Computed values

Ru/Cu(111) (single adatom, B step, triangular microfacet) by r2SCAN+rVV10 (remark: this method missed its lab check on barriers; the adatom is metastable, as it's lower once it enters or rearranges the surface) => migration barrier on the upper terrace, by hopping 0.011 eV, diffusion barrier for hopping along the lower step edge 0.481 eV, barrier for adatom descent by rolling over the step edge, from the upper-edge site 0.805 eV, EES (hopping), descent saddle relative to terrace saddle 0.775 eV, push-out barrier for step descent, from the upper edge 0.030 eV, step-edge (Ehrlich–Schwoebel) barrier for interlayer exchange, descent saddle minus terrace saddle 0.000 eV